DFT results

PET-OMat-S (machine-learned potential) run on Ca2AsH (Cmcm), neutral H vacancy, 32-atom cell, from the pure elements finished: formation energy = 1.25 eV
DFT-PBEsol run on CsCrTe2 (R-3m, No. 166), neutral V_Te defect, vs. pure elements, 28 atoms/cell finished: formation energy = 2.36 eV
BLYP run on SrCa5Ag6 (P2/m, No. 10), neutral V_Ca defect (site 2 of 3), vs. pure elements, 24 atoms/cell (remark: doubtful: it includes the strain energy of another functional's geometry) finished: formation energy = 0.98 eV
PET-OMAD-S (machine-learned potential) run on Mo3ReS4Se4 (Pmm2, No. 25), neutral V_Se defect (next to 3 Mo), vs. pure elements, 24 atoms/cell (remark: doubtful: it includes the strain energy of another functional's geometry) finished: formation energy = 2.87 eV